Simulation summary

The etch step CF4(g) → CF3 (on 1 Cu) + F (on 2 Cu) (CF4 breaking its C-F bond) on bare Cu(100) (1.01 nm² cell) was studied in r2SCAN+rVV10, where its Bader charge of the reacting Cu atom at the transition state equals 0.19 e, its Bader charge of the reacting C atom at the transition state equals 2.20 e and its Bader charge of the reacting F atom at the transition state equals -0.67 e.